Task: estimate the r2SCAN+U fit to orders, Monte Carlo result for monoclinic manganese(II) chloride (No. 10) (transition: Curie).
Answer: Curie point from a fit to magnetic orderings 50 K

Q: What does r2SCAN+rVV10 fit to orders, Monte Carlo give for LiCrVF6 (P-31c) (transition: Curie)?
A: The Curie point from a fit to magnetic orderings is 124 K.